Computed values

orthorhombic K₂HgCd₂Te₄ (#72) by r2SCAN => computed least direct gap 1.59 eV
In4S3 (Pnnm) by HSE06 => computed least direct gap 1.04 eV
tetragonal Ba₂PdAl₂Si₃S₁₂ (#140) by HSE06 => computed least direct gap 3.07 eV
orthorhombic BeSi₄O₉ (#37) by r2SCAN => computed least direct gap 6.57 eV
monoclinic Cs₄Na₃CaSbTe₃ (#11) by HSE06 => computed least direct gap 2.41 eV, computed band gap with spin-orbit coupling 2.27 eV
triclinic Al₃TeSeS (#2) by HSEsol => computed least direct gap 2.34 eV, computed band gap with spin-orbit coupling 1.96 eV, density 3.31 g/cm³, energy above competing phases 40 meV/atom
tetragonal Ta₂Ir₂GaSb (#122) by HSE06 => computed least direct gap 1.37 eV
orthorhombic SiC (#26) by HSE06 => computed least direct gap 3.09 eV; vs observed: SiC (3C, F-43m): smallest direct gap = 6.0 eV (298 K)
monoclinic HgGa₂O₄ (#12) by HSE06 => computed least direct gap 3.37 eV, computed band gap with spin-orbit coupling 3.41 eV
rhombohedral KGa₉Sn₂O₁₆ (#166) by r2SCAN => computed least direct gap 2.75 eV
MgS (P63/mmc) by HSE06 => computed least direct gap 4.00 eV, density 2.22 g/cm³, energy above competing phases 38 meV/atom; vs observed: MgS (cubic, Fm-3m): density = 2.68 g/cm³ (theoretical density)
monoclinic Cs₂CuAlCl₂F₄ (#11) by HSE06 => computed least direct gap 4.90 eV, computed band gap with spin-orbit coupling 4.83 eV, density 2.78 g/cm³, energy above competing phases 29 meV/atom
hexagonal Y₃CuSiS₇ (#173) by HSE06 => computed least direct gap 2.94 eV, density 4.04 g/cm³, energy above competing phases -16 meV/atom; vs observed: density = 4.069 g/cm³ (hexagonal, X-ray density)
trigonal Ca₄Cd₅O₈(OH)F (#164) by HSE06+D3 => computed least direct gap 2.58 eV, density 5.89 g/cm³
Bi2GeWO8 (P-1) by HSE06 => computed least direct gap 3.53 eV, computed band gap with spin-orbit coupling 3.32 eV
hexagonal La₂Ta₃Nb₃O₁₈ (#174) by HSE06 => computed least direct gap 4.97 eV